First-principles data

| compound | space group | system | functional | remark | result |
|---|---|---|---|---|---|
| GaRbH4 | I-4m2 | shear strain of +3% between the [001] and [110] directions | LDA | - | direction-averaged hole mass mh (harmonic mean) 0.863 m_e; E_strain 0.066 meV atom⁻¹; τ 0.060 GPa |
| Ta2YLuO8 | P2 | - | mBJ | - | effective mass of electrons 2.84 m_e |
| ordered Sn0.8Ge0.2SSe | P3m1 | - | PET-OMat-S+D3(BJ) (machine-learned potential) | - | volume 23.4 Å3/atom |
| 1T-tantalum diselenide | - | under biaxial strain of -4.5% in the (0001) plane, other dimensions fixed | PBE+D3(BJ) | without LO-TO splitting | highest Γ-point phonon frequency 285 cm^-1 |